Calculated properties

CaPt₃O₆ (Cmmm, orthorhombic), electron carriers by HSE06 with spin–orbit coupling → S at carrier concentration 1e+18 cm⁻³ and T = 900 K 104 μV K⁻¹, S at carrier concentration 1e+19 cm⁻³ and T = 900 K -529 μV K⁻¹, S at carrier concentration 1e+20 cm⁻³ and T = 900 K -384 μV K⁻¹, S at carrier concentration 1e+21 cm⁻³ and T = 900 K -196 μV K⁻¹
CaZnF₄ (I4₁/a, tetragonal), hole transport by HSE06 with spin–orbit coupling (remark: The holes are so heavy that they may hop rather than move in bands, which the calculation assumes) → S at carrier concentration 1e+18 cm⁻³ and T = 600 K 858 μV K⁻¹, S at carrier concentration 1e+19 cm⁻³ and T = 600 K 660 μV K⁻¹, S at carrier concentration 1e+20 cm⁻³ and T = 600 K 462 μV K⁻¹, S at carrier concentration 1e+21 cm⁻³ and T = 600 K 264 μV K⁻¹
orthorhombic As₂O₅, at 600 kelvin by r2SCAN → κ_lat 2.4 W/m·K, lattice thermal conductivity κl in the absence of isotopic disorder 2.4 W/m·K, κph with boundary scattering for 100 nm grains 2.1 W/m·K, phonon thermal diffusivity 0.79 mm²/s, volumetric specific heat at constant volume 3.01 MJ/(m³ K), mode-heat-capacity-weighted average anharmonic linewidth as a percentage of frequency 4.1
Ca₂FeSbO₆ (P2₁/c, monoclinic) by r²SCAN+U → highest phonon frequency ω_max 739 1/cm, mean phonon frequency 345 1/cm, Debye temperature θD from the average phonon frequency 661 K, widest gap in the phonon density of states 68 1/cm, zero-point vibrational energy (ZPVE) 64.1 meV atom⁻¹, cv at 298 K 0.551 J/g·K
gamma-PdCl2 (P21/c), at 300 K by r²SCAN+rVV10 → median group velocity vg of the heat carriers in the most thermally resistive direction 1.0 km s⁻¹, median lifetime of heat-carrying phonons along the direction of lowest thermal conductivity 15 ps
K₂PbBe₂F₈ (R3̄m, rhombohedral), hole transport by r²SCAN with spin–orbit coupling (remark: The holes are so heavy that they may hop rather than move in bands, which the calculation assumes) → maximum PF/τ at 300 K 18 ×10¹⁰ W/(m K² s), maximum PF/τ at 600 K 23 ×10¹⁰ W/(m K² s), maximum PF/τ at 900 K 23 ×10¹⁰ W/(m K² s)
ZnS (P3m1, trigonal) by r2SCAN → Δa/a (%) per 1% ΔV/V 0.34, % change in c per 1% change in cell volume 0.32
Ce₃AgGeS₇ (P6₃, hexagonal), at 300 kelvin by r2SCAN → cubic anharmonicity of the forces at classical thermal amplitudes as a percentage of the harmonic term 18, % of heat-carrying phonon scattering from 4ph processes 8, percent of lattice heat conduction due to interband phonon tunneling 11